* gaseous Ru(CH3)3Cl: ωB97X-D3(BJ) dipole moment 3.13 D
* gas-phase dissociative electron attachment e⁻ + YCp2H → YCpH + Cp⁻: ωB97M-V//ωB97X-D3(BJ) (remark: not checked against measurements) reaction threshold energy from thermochemistry at 0 K 2.92 eV